Within r2SCAN+U, Ca3Co2Si4O14 [Cm] is found to have a volume of 13 Å³ per atom.
Au₃Ca₄Sb [I4/mmm] was studied in DFT-r2SCAN, where its volume equals 25 Å³ per atom.
Zn₂ScBa [P4/mmm] was studied in DFT-r2SCAN, where its volume equals 25 Å³ per atom.
TbCoGa5 [P4/mmm] was studied in DFT-r2SCAN, where its volume equals 17 Å³ per atom.
Within r2SCAN+U+rVV10, V₂TlCs₃Cl₉ [C2/m] is found to have a volume of 29 Å³ per atom.
GaNi₆Nb [P4/mmm] was studied in DFT-r2SCAN, where its volume equals 12 Å³ per atom.
Within DFT-r2SCAN, SnAu₁₁Ba [C2/m] is found to have a volume of 20 Å³ per atom.
Within DFT-r2SCAN, CuCaSbSe₃ [P2₁/m] is found to have a volume of 24 Å³ per atom.